When a (01-12)-oriented rhombohedral Y6Pt7Cu surface (R-3, No. 148) is calculated with r2SCAN, the surface formation energy is 1.28 J m⁻².